Simulation summary

PBEsol on rescaled r2SCAN geometries predicts that F_{i} diffusion in copper dialuminide [I4/mcm, No. 140] (remark: not checked against measurements) has a [001] migration barrier ΔE_mig without zero-point vibrational energy (ZPVE) of 0.28 eV and a ZPE-corrected migration barrier in the [001] direction (ZPE from r2SCAN) of 0.24 eV.